Calculated properties

CuRhPt4Al6 (I4/mmm) by PBEsol (remark: without LO-TO splitting) → highest phonon wavenumber at q = 0 (without LO–TO splitting) 340 cm⁻¹
YScRuAg (No. 99) by PBEsol → B0 101 GPa
BaTaNbO₆ (No. 8) by r2SCAN → average volume per atom 15.7 Å³ per atom
MgWSe4 (P2/c) by vdW-DF2 → near-Fermi-level density of states (DOS, window half-width ≈ 0.4 eV) 0.327 states/eV per atom